Calculated properties

- V2Cr2AlC3 MAX phase: r2SCAN meta-GGA total magnetic moment per atom 0.0 μB/atom
- triclinic K8Cu3O8 [P-1, no. 2]: r2SCAN meta-GGA total magnetic moment per atom 0.0 μB/atom
- BaNiOF2 [P4/mmm]: r2SCAN+U total magnetic moment per atom 0.0 μB/atom
- orthorhombic FeVO2(OH)2 [Fdd2, no. 43]: HSE06 hybrid DFT total magnetic moment per atom 0.0 μB/atom
- monoclinic Tl2Cd3Se4 [C2/c, no. 15]: r2SCAN+rVV10 total magnetic moment per atom 0.0 μB/atom
- tetragonal AgFeBr4 [P-42c, no. 112]: r2SCAN+U+rVV10 total magnetic moment per atom 0.8 μB/atom
- rhombohedral ZrTiNi6 [R-3m, no. 166]: r2SCAN meta-GGA total magnetic moment per atom 0.0 μB/atom
- hexagonal Gd2Pb [P63/mmc, no. 194]: r2SCAN meta-GGA total magnetic moment per atom 5.3 μB/atom